Simulation summary

HISS gives the tetragonal Zr₃Fe₂Ir(110) surface (space group P4/mmm) (t_film = 6.8 Å) an average DOS within approximately ±0.2 eV of the Fermi level of 0.325 states/eV per atom, a near-EF spin polarization of 10.43 % and a largest single-site spin moment (m_max) of 2.881 μB.
GGA-PBEsol gives the rhombohedral AgCrTe₂(101̄0) surface (space group R3̄m) (t_film = 5.7 Å) an average DOS within approximately ±0.2 eV of the Fermi level of 0.508 states/eV per atom, a near-EF spin polarization of 53.20 % and a largest single-site spin moment (m_max) of 3.645 μB.
r²SCAN predicts that hexagonal SrAuAg (space group P6̄m2) has an average DOS within approximately ±0.2 eV of the Fermi level of 0.311 states/eV per atom and an average vF of 8.204 10⁵ m/s.
r2SCAN+SOC gives the orthorhombic BaCa₂Sn(001) surface (space group Cmcm) (t_film = 9.0 Å) an average DOS within approximately ±0.2 eV of the Fermi level of 1.140 states/eV per atom.